Simulation summary

compound & space group & system & functional & remark & result \\
\hline
the aqueous cleavage of the Si-O bond of SiF3-OSi(OH)F2 (a cluster model of SiO2) by F⁻ & - & 3 further explicit waters, etchant at 1 mol/L, associative path & PBE0-D3(BJ)/SMD//B3LYP-D4 & this method missed its lab check & largest free energy barrier at 25 °C measured from the reactants or any preceding minimum 48.3 kJ mol⁻¹; common logarithm of the transition-state theory (TST) rate per bond per second in 1 molar etchant at 25 °C 4.3 \\
clean TiN(100) & - & F atom (bonded to C) of intact adsorbed CF3COOH, adsorption density 0.86 nm⁻² & r2SCAN ΔSCF on r2SCAN+rVV10 geometries & its lab check passed, but had no case like this; at best metastable, as a reacted form is lower; the hole is probably overscreened in this small cell & F 1s BE (vs. E$_F$, one-point calibration to experiment) 689.65 eV \\
bare Ru(10$\bar{1}$0) following oxygen adsorption, 1.1 × 10¹⁴ cm⁻² O added & - & removal of one surface atom as Ru(g), lateral cell area of 0.92 nm² & r2SCAN+rVV10 & not checked against measurements; an upper bound; its electronic state is in doubt; r2SCAN+rVV10's magnetism here may be an artefact & ΔE$_{rem}$ (minimum over sites found, any ligands supplied by the surface) 7.98 eV \\
hexagonal close-packed titanium & - & substitutional tin atom (SnTi) & DFT (PBEsol) & this method missed its lab check & hydrostatic strain-induced shift in formation energy at ΔV/V = -1.5% 42 meV; hydrostatic strain-induced shift in formation energy at ΔV/V = +1.5% -39 meV; formation energy shift under -2% in-plane biaxial strain on (001) 24 meV; formation energy shift under +2% in-plane biaxial strain on (001) 8 meV; ΔE^f (σ ∥ [100], ε = -1%) 0 meV; ΔE^f (σ ∥ [100], ε = +1%) 0 meV \\
Sb single atom on defective free-standing 1H-MoS$_2$ monolayer with a four-atom vacancy (1 Mo + 3 neighbouring S) cut from the upper side & - & - & rev-vdW-DF2 on r2SCAN+rVV10 geometries & the same calculation in r2SCAN+rVV10 missed its lab check & E$_{sheet}$ + E$_{free}$ atom − E$_{sheet}$+atom at the most stable site 2.79 eV; saddle-point energy for permeation relative to the free atom -1.65 eV; energy change from an adatom on the pristine sheet to the most stable site -2.30 eV; saddle-point energy for permeation through the sheet, relative to an adatom on the pristine sheet -1.16 eV \\
Ta(CO)$_2$(ads) → Ta(CO)(ads) + CO(ads) on Al$_3$Ta(110) with Al termination & - & - & optB88-vdW//rev-vdW-DF2 & the same calculation in rev-vdW-DF2 missed its lab check & activation barrier relative to the adsorbed reactant 1.43 eV \\
Al grown pseudomorphically on Fe(100) & - & - & rev-vdW-DF2 & the same calculation in r2SCAN+rVV10 missed its lab check on wetting & energy cost per film atom of growing monolayer 1 from strain-free bulk metal (negative when wetting is favoured) -1.18 eV; film growth energy per atom for monolayer 2, referenced to the relaxed bulk metal -0.01 eV; film growth energy per atom for monolayer 3, referenced to the relaxed bulk metal 0.01 eV; formation energy of the first monolayer per unit area, from the bulk metal and the bare substrate -2.39 J/m²; average energy per atom to desorb the whole first monolayer as free atoms 4.53 eV; energy cost per atom of placing the first monolayer in the second layer, with the substrate's top layer above it 0.63 eV \\
In at the coincidence-site-lattice (CSL) interface of Cu(111) and trigonal Ta$_2$N(0001) with Ta termination & - & solute coverage 1 atom per 0.72 nm², 13:9 coincidence cell, 13.9° rotation, Ta$_2$N strained -1.2% and -1.2% & r2SCAN meta-GGA & not checked against measurements; an idealized interface, with no sites tried inside the Ta2N & energy change on moving the solute from a substitutional site in bulk Cu to the most stable segregation site -0.24 eV \\
alpha-aluminium oxide & R$\bar{3}$c & interstitial hydrogen atom neighboring interstitial oxygen ($\mathrm{H_{i}}$–$\mathrm{O_{i}}$), charge -1, atom: Al with 7 O at 1.87 to 2.26 Å, 1.9 Å from the defect & r2SCAN meta-GGA & - & ground-state partial charge on aluminum from Bader analysis 2.51 e; defect-induced change in the Bader charge on aluminum 0.00 e \\
clean W(110) & - & reaction Mo(PhEt)2 → C16H19Mo* + H* (by C-H scission; Mo(PhEt)2 = bis(ethylbenzene)molybdenum), at a gas pressure of 10 Pa, in a 1.13 nm² simulation cell & transition-state theory on rev-vdW-DF2//r2SCAN+rVV10 & this method missed its lab check on sticking probabilities; a lower, reacted state exists; a structure isn't fully relaxed; crowded by its periodic images & log10 of the fraction of impinging molecules that react at 250 °C 0.0 \\
hexagonal lanthanum(III) oxide & - & interstitial silver atom ($\mathrm{Ag_{i}}$) & HSE06 hybrid DFT & a lower state may be missing; this method missed its lab check on levels & FWHM at 300 K of the luminescence from electron capture by a centre of charge +2 0.64 eV \\
aqueous cleavage of the Si-N bond of SiF3-NHSiH3 (a cluster model of silicon nitride) by acetic acid & - & extra explicit waters: 3, etchant: 1 M, mechanism: associative & ωB97M-V/C-PCM//B3LYP-D4 & this method missed its lab check & free-energy difference at 25 °C (fifth transition state, with Si–N cleavage, minus separated reactants) 32.8 kJ mol⁻¹; ΔG(separated reactants → product complex) at 25 °C -16.9 kJ mol⁻¹ \\
Ca + As system (two neutral atoms in free space) & - & lowest state found, referenced to the free atoms & scalar-relativistic CCSD(T) & not checked against measurements & pair potential V(r) at r = 0.5 Å 1213.1 eV; pair potential V(r) at r = 0.6 Å 668.5 eV; pair potential V(r) at r = 0.7 Å 405.1 eV; pair potential V(r) at r = 0.8 Å 262.3 eV; pair potential V(r) at r = 0.9 Å 173.8 eV; pair potential V(r) at r = 1 Å 115.4 eV \\
gas-phase reaction Al(C2H5)3 → AlH(C2H5)2 + C2H4 & - & - & r2SCAN+rVV10//PBE0-D3(BJ) & the same calculation in ωB97M-V missed its lab check on main-group barriers; the saddle lies below the separated products & activation enthalpy at 298 K (one step) 104.9 kJ mol⁻¹ \\
dissociation of adsorbed CH$_3$CH$_2$CH$_2$CH$_2$ into adsorbed CH$_3$CH$_2$CHCH$_2$ and H on Mo(110) & - & - & optB88-vdW//rev-vdW-DF2 & not checked against measurements & ΔE$_{rxn}$ (species adsorbed separately) -0.50 eV \\
a-InGaZnO (In:Ga:Zn = 5:1:3) & - & Zn atom (bonded to 4 O; 2.50 Å from the defect) at interstitial H (charge -1; as H on metal; nearest metals Zn at 1.7 Å, In at 1.7 Å, Zn at 2.5 Å, In at 3.1 Å and In at 3.3 Å) & LAK on r2SCAN geometries & such values missed their lab check; a learned potential made the glass; usually not the lowest form at this charge & nuclear quadrupole coupling constant C_Q of ⁶⁷Zn 14.2 MHz \\